DFT results

amorphous HfO2 with 6.7 OH per nm², after replacing 6.7 OH per nm² by F, 1.20 nm² cell | r²SCAN+rVV10 (remark: a rebuilt layer, which a real surface needn't reach; one patch of a glass that a learned potential made) | valence-band maximum (VBM) of the upper half-slab on the absolute vacuum scale -7.67 eV | CBM of the slab's upper half vs. vacuum -3.20 eV
a rearranged form of amorphous Si3N4 with NH2 and NH, after replacing 1.7 NH2 per nm² by Br, 1.16 nm² cell | r²SCAN+rVV10 (remark: one patch of a glass that a learned potential made) | valence-band maximum (VBM) of the upper half-slab on the absolute vacuum scale -5.66 eV | CBM of the slab's upper half vs. vacuum -1.34 eV